Calculated properties

Formula, Symmetry, Case, expt., Theory, Result
orthorhombic Mo7Rh, Amm2, -, -, DFT-PBEsol, D_calc 10.53 g/cc; mean NN distance 2.598 Å; unit-cell edge length a 2.598 Å; b lattice parameter 9.220 Å; c-axis lattice parameter 10.20 Å; mean bond length between the Mo site and its 12 nearest neighbours 2.800 Å
tetragonal NiBi4, P4/nbm, -, -, DFT-PBE, D_calc 10.75 g/cc; mean NN distance 2.872 Å; unit-cell edge length a 6.581 Å; c-axis lattice parameter 6.384 Å; mean bond length between the Ni site and its 8 nearest neighbours 2.872 Å
cubic manganese(II) sulfide, Fm-3m, P = 2 GPa, "MnS (α, cubic, Fm-3m) at ambient pressure: density = 4 g/cm³ (298 K)", DFT-PBEsol, D_calc 4.923 g/cc; mean NN distance 2.448 Å; shortest Mn–X distance (X any atom) 2.448 Å
trigonal SnZrWS6, P3m1, -, -, rev-vdW-DF2, D_calc 5.174 g/cc; mean NN distance 2.524 Å; unit-cell edge length a 3.534 Å; c-axis lattice parameter 17.39 Å; mean bond length between the S site and its 3 nearest neighbours 2.524 Å
monoclinic Co2InSb, P2_1, -, -, DFT-PBE, D_calc 8.803 g/cc; mean NN distance 2.482 Å; unit-cell edge length a 5.075 Å; b lattice parameter 5.022 Å; c-axis lattice parameter 5.325 Å; angle between the a and c axes of the conventional cell 99.86 °
monoclinic NaLaSn2O6, C2/m, -, -, DFT-PBE, D_calc 4.529 g/cc; mean NN distance 2.076 Å; unit-cell edge length a 11.38 Å; b lattice parameter 5.730 Å; c-axis lattice parameter 5.977 Å; angle between the a and c axes of the conventional cell 111.2 °
monoclinic CuCd2Al, Pm, -, -, DFT-PBEsol, D_calc 7.449 g/cc; mean NN distance 2.596 Å; unit-cell edge length a 6.763 Å; b lattice parameter 3.032 Å; c-axis lattice parameter 6.860 Å; angle between the a and c axes of the conventional cell 91.82 °
gallium antimonide-I, -, (110)-plane biaxial strain: +0.8%, "unstrained GaSb (sphalerite, F-43m): density = 5.66 g/cm³", DFT (LDA), D_calc 5.660 g/cc; mean NN distance 2.629 Å; shortest center-to-vertex distance in the Sb coordination polyhedron 2.629 Å; maximum first-shell bond length around antimony 2.637 Å; strain perpendicular to the (110) plane -0.436 %
K2HgSnI6, P4/mmm, -, -, DFT-PBE, D_calc 4.179 g/cc; mean NN distance 3.248 Å; unit-cell edge length a 6.100 Å; c-axis lattice parameter 12.38 Å; mean bond length between the I site and its 2 nearest neighbours 3.065 Å
orthorhombic Pb2HfTiO6, Imm2, -, -, DFT-PBEsol, D_calc 9.330 g/cc; mean NN distance 2.041 Å; unit-cell edge length a 5.694 Å; b lattice parameter 8.003 Å; c-axis lattice parameter 5.755 Å; mean bond length between the Hf site and its 6 nearest neighbours 2.074 Å
orthorhombic InAlAsSb, Pmm2, -, -, DFT-PBE, D_calc 4.754 g/cc; mean NN distance 2.648 Å; unit-cell edge length a 4.358 Å; b lattice parameter 4.383 Å; c-axis lattice parameter 12.38 Å; mean bond length between the Al site and its 4 nearest neighbours 2.584 Å
trigonal Al4PAsSb2, P3m1, -, -, DFT-PBEsol, D_calc 3.749 g/cc; mean NN distance 2.503 Å; unit-cell edge length a 4.139 Å; c-axis lattice parameter 13.66 Å; mean bond length between the Al site and its 4 nearest neighbours 2.546 Å
rhombohedral ordered Si0.5Ge0.5, R3m, -, -, DFT-PBE, D_calc 3.815 g/cc; mean NN distance 2.421 Å; unit-cell edge length a 3.953 Å; c-axis lattice parameter 48.59 Å; mean bond length between the Ge site and its 4 nearest neighbours 2.424 Å
cubic Ba2SnTiO6, Fm-3m, [110] axis strained uniaxially by -3%, -, DFT-PBEsol, D_calc 6.777 g/cc; mean NN distance 2.138 Å; shortest center-to-vertex distance in the Sn coordination polyhedron 2.059 Å; maximum first-shell bond length around tin 2.097 Å; average lateral strain 0.758 %
trigonal PbZnI4, P3m1, -, -, PBE+D3(BJ), D_calc 5.997 g/cc; mean NN distance 3.048 Å; unit-cell edge length a 4.223 Å; c-axis lattice parameter 13.99 Å; mean bond length between the Zn site and its 6 nearest neighbours 2.898 Å
tetragonal In2GaSb3, I-4m2, -, -, DFT (LDA), D_calc 5.805 g/cc; mean NN distance 2.721 Å; unit-cell edge length a 4.472 Å; c-axis lattice parameter 19.01 Å; mean bond length between the Sb site and its 4 nearest neighbours 2.742 Å